DFT (PBE) run on rhombohedral BiAlO3 (R3m, No. 160), -3% biaxial strain in the (0001) plane finished: hole effective mass (harmonic mean over directions) = 1.424 mₑ, strain energy = 25.40 meV atom⁻¹, ⟨σ∥⟩ (tension positive) = -12.06 GPa